With r2SCAN ΔSCF, we obtain for the nearest metal to an H on metal at interstitial H (charge -1) in amorphous indium gallium zinc oxide with an atomic ratio of In:Ga:Zn = 1:2:1 (remark: not checked against measurements; a learned potential made the glass; most sites include a lasting rearrangement of the glass; most sites probably have a lower form) a scatter (1σ) of the core-level Ga 2p binding-energy shift (over 15 sites where that is Ga) of 0.32 eV and a scatter (1σ) of the core-level Zn 2p binding-energy shift (over 12 sites where that is Zn) of 0.27 eV.

Calculations on Hf interstitial at the 30° Shockley partial dislocation in Si (silicon) (space group Fd-3m, No. 227) (Burgers vector 1/6⟨112⟩, line along ⟨110⟩, glide plane (111), core structure: glide set, with its core atoms paired along the line, one defect per 15.4 Å of line) with r2SCAN meta-GGA (remark: this method missed its lab check) yield a binding energy to the dislocation (positive if they attract, charge +1) of 0.61 eV, a binding energy to the dislocation (positive if they attract, charge +2) of 0.75 eV and a binding energy to the dislocation (positive if they attract, charge 0) of 0.80 eV.

With HSE06 hybrid DFT, we obtain for a rhodium-on-gallium substitution (Rh_Ga) in GaN (gallium nitride) (charge -1, spin 3/2, about C3v symmetry, nucleus: Ga with 4 N at 1.90 to 1.96 Å, 3.2 Å from the atom with the most spin, mean of 3 alike) (remark: the isotropic part lacks core polarization) an isotropic ⁶⁹Ga hyperfine coupling a of -1.00 MHz and an axial ⁶⁹Ga hyperfine coupling b (A∥ = a + 2b) of -0.57 MHz.

With TASK, we obtain for N_O with added H near the a-SiO2/a-InGaZnO4 interface (6.3 angstroms inside the InGaZnO4 (amorphous) from interface 2) (remark: one site in one model; a metastable level in HSE06; the passivant doesn't stay bonded at the defect; includes a wider rearrangement of the stack; an unsure charge correction; the same calculation in HSE06 missed its lab check) a transition level above valence band of amorphous InGaZnO4 (+6/+5) of 1.26 eV and a transition level above valence band of amorphous InGaZnO4 (+3/+2) of 1.05 eV.

With HSE06 hybrid DFT, we obtain for gadolinium and germanium co-doped monoclinic Hf0.5Zr0.5O2 (P21/c) on 6.25% and 3.12% of cation sites respectively, with 1.56% of O sites vacant for charge compensation (relaxed lattice parameters and positions (zero stress), one Zr15Hf14Gd2GeO63 SQS, no configurational averaging) (remark: not checked against measurements) a mean optical permittivity of 4.31.

With RPBE//r2SCAN+rVV10, we obtain for the reaction Mn* + 2 Cl* + 2 NMe3(g) → Mn vacancy + MnCl2(NMe3)2(g) at a top Mn atom (originally bonded to 5 Cl) on MnCl2(10-14) (1.58 nm² cell) (remark: not checked against measurements) an overall reaction energy per atom removed of -0.12 eV.

With RPBE ΔSCF on r2SCAN+rVV10 geometries, we obtain for a Hf atom (bonded to 3 N, H and C, and to 3 Rh of the surface) of intact adsorbed HfCp(NMe2)3 on bare Rh(111) (coverage 1.01 per nm²) (remark: not checked against measurements; partly dissociated, with a bond stretched by over 18%; less sure for a transition metal in a compound) a core-level Hf 4f7/2 binding-energy shift (relative to Hf bonded to 3 N and 5 C in gaseous HfCp(NMe2)3, after adding the adsorbate-free surface's work function) of -0.05 eV.

Calculations on an isolated slab with 6 metal-atom layers built from bulk antipolar Pbca Hf0.5Zr0.5O2 in the (001) orientation (orientation referred to a 10.0 Å × 5.2 Å × 5.1 Å cell, cation planes alternately Hf and Zr, 2 surface O per 53 Å² on each face replaced with 2 F apiece) with one-shot HSE06 on r2SCAN+rVV10 orbitals and geometries (remark: not checked against measurements; the bare film is only metastable) yield an energy change from the bare film (per O replaced by 2 F, taking up HF and giving off H2O, negative if favorable) of -2.989 eV and a change in ionisation energy from the bare film (from the bulk band edge, mean of both faces) of 1.15 eV.